Mo3 Pd2 (#139) was studied in HSE06, where its density of states within about 0.2 eV of the Fermi energy equals 0.701 states/eV per atom.

Within PBEsol, Rh2Pt2Cu3 (C2/m) is found to have a density of states within about 0.2 eV of the Fermi energy of 1.054 states/eV per atom, a VRH shear modulus G of 83.28 GPa, a Hill Young's modulus EH of 222.7 GPa, a Poisson's ratio (Hill) of 0.337, a polycrystalline longitudinal elastic wave velocity vl of 4.894 km/s and a transverse sound velocity vt of the polycrystalline aggregate of 2.426 km/s.

Au1 Ga3 Sc2 (#156) ([0001]–[11-20] shear strain: +3.6%) was studied in r2SCAN, where its density of states within about 0.2 eV of the Fermi energy equals 0.230 states/eV per atom, its elastic strain energy equals 5.129 meV per atom and its shear stress τ equals 2.484 GPa.

Within r²SCAN+SOC, Nb1 Si1 V2 (#40) ((100) biaxial strain, ε = +1%) is found to have a density of states within about 0.2 eV of the Fermi energy of 1.368 states/eV per atom, an elastic strain energy of 3.902 meV per atom and a mean in-plane stress σ∥ (positive = tensile) of 3.297 GPa.